Simulation summary

compound, system, functional, remark, shortest bond length O-Al [Å], longest bond length O-Al [Å], bond length O-Si (to the adsorbate) [Å]
pristine (0001) facet of α-phase Al₂O₃, "surface O atom (bonded to 2 Al, and to Si of the adsorbate; 0.4 Å above the adsorbate-free surface's top heavy atom) beside reacted SiHMe3 (split into C2H7Si (on Al and O) and CH3 (on Al)), coverage = 0.73/nm2", r2SCAN+rVV10, other products may be lower, 1.93, 1.99, 1.68